Formula & Space group & System & Functional & Remark & Result \\
\hline
Co₆₅Ti₃₅ in the amorphous state & - & melt-quenched, begun with parallel moments & GGA-PBEsol & a learned potential made the glass & total DOS per atom at the Fermi energy 1.1 states/(eV atom) \\
Mo (molybdenum) & #229 & free-standing 4.91 nm thick (110) film, 22 atomic layers & PBEsol on rescaled r²SCAN geometries & - & g(EF), electronic density of states per atom at the Fermi level 0.638 states/(eV atom) \\
Pt₂Al₃ & #164 & free-standing 3.11 nm thick (0001) film, 30 atomic layers, both faces Al-terminated and cut 0.97 Å above the next Pt layer & RPBE on rescaled r²SCAN geometries & - & g(EF), electronic density of states per atom at the Fermi level 0.202 states/(eV atom) \\
RuAl (ruthenium aluminide) & #221 & randomly placed Al vacancies, 11.8 per 100 lattice sites, or 24% of the Al sites, begun with parallel moments & GGA-PBEsol & relaxed without spin & g(EF), electronic density of states per atom at the Fermi level 0.87 states/(eV atom) \\
Cu₂Al₃ & #164 & free-standing 1.23 nm thick (11-20) film, 6 atomic layers & PBEsol on rescaled r²SCAN geometries & - & g(EF), electronic density of states per atom at the Fermi level 0.274 states/(eV atom) \\
Al₃Sc (scandium trialuminide) & #221 & randomly placed Cl atoms on Al sites, 2.9 per 100 lattice sites, or 4% of the Al sites & r²SCAN on PBEsol geometries & - & g(EF), electronic density of states per atom at the Fermi level 0.33 states/(eV atom) \\
W (tungsten) & #229 & randomly placed Sb atoms on W sites, 12.0 per 100 lattice sites & LDA on PBEsol geometries & - & g(EF), electronic density of states per atom at the Fermi level 0.47 states/(eV atom) \\
Ru (ruthenium) & #194 & randomly placed Zr atoms on Ru sites, 6.2 per 100 lattice sites & r²SCAN on PBEsol geometries & - & g(EF), electronic density of states per atom at the Fermi level 0.80 states/(eV atom) \\